DFT results

crystal; space group; theory; result; measured
Na2Ti(OH)6; R-3; HSE06; "calculated min. direct gap 5.28 eV; calculated E_gap with SO coupling 5.23 eV"; -
Tl3Mn2Br2Cl5; I4/mmm; HSE06; "calculated min. direct gap 4.54 eV; calculated E_gap with SO coupling 4.22 eV"; -
Ca3GaP3; Cmce; HSE06; "calculated min. direct gap 1.33 eV; calculated E_gap with SO coupling 1.32 eV"; -
Bi6GeSe10; R-3m; HSE06; "calculated min. direct gap 0.84 eV; calculated E_gap with SO coupling 0.18 eV; calculated spin-orbit-corrected direct band-gap energy 0.18 eV"; -
4H-Ge; -; HSE06; "calculated min. direct gap 0.57 eV; calculated E_gap with SO coupling 0.47 eV; calculated spin-orbit-corrected direct band-gap energy 0.47 eV"; -
Ag2AsOF5; Imm2; HSE06; "calculated min. direct gap 3.28 eV; calculated E_gap with SO coupling 3.21 eV"; -
elpasolite Cs2LiYBr6; -; r2SCAN+rVV10; calculated min. direct gap 4.53 eV; band gap 5.7 eV
Fr2MnVS4; C2/c; HSE06; "calculated min. direct gap 2.26 eV; calculated E_gap with SO coupling 1.95 eV"; -